Simulation summary

Ag$_2$GeS$_2$Te (100) (Imm2) (8.3 Å thin film) was studied in HISS, where its calculated E$_g$ equals 2.3 eV.
the Ir-Pt compound Ir$_8$Pt (C2/m) was studied in HSE06, where its calculated E$_g$ equals 0.0 eV.